First-principles data

At the MACE-MPA-0 (machine-learned potential) level, BaGaP2O8 [C2/m, monoclinic] (remark: without LO-TO splitting) shows an ω$_{max}$(Γ) of 957 cm^-1.